Calculated properties

O_i near the SiO2/4H-SiC(1-100) interface, within amorphous SiO2, 0.1 Å off interface 2, attached to 3 Si in charge state q = +2, to 2 Si in charge state q = -2 | TASK (remark: one site in one model; shallow levels aren't counted; includes a wider rearrangement of the stack; its rebonding leaves an atom further out short of a bond; the defect moves or rebonds away from this site; its depth differs with its charge) | stable charge state in the p-type limit (EF at the top of the 4H-SiC valence band): 2 e | stable charge state at the CBM of 4H-SiC: -2 e